When a 2D slab of MgV2Cl6 (space group #12) (2-layer slab) is calculated with r²SCAN (remark: not the ground state; doubtful), the hole conductivity effective mass (directional harmonic mean) is 4.421 m_0. When Ba4Zn2PNAs2 (space group Pm) is calculated with PBEsol+D3(BJ), the hole conductivity effective mass (directional harmonic mean) is 0.243 m_0. We ran BEEF-vdW on RbLiPdF6 (space group #149) (remark: doubtful) and found that its hole conductivity effective mass (directional harmonic mean) is 7.056 m_0. We ran HSE on Pb2Sn2SeTe3 (space group #12) (remark: doubtful) and found that its hole conductivity effective mass (directional harmonic mean) is 0.089 m_0.